{"compound": "fcc Cu symmetric tilt Σ5 (210)/[001] GB with Cr solute", "system": "Cu substitutional site, 1.7 Å off the boundary plane, 1 solute/0.86 nm²", "method": "r2SCAN", "remark": "this method missed its lab check", "E_seg vs. substitutional solute in bulk Cu (E_seg < 0: segregation favored) [eV]": -0.26}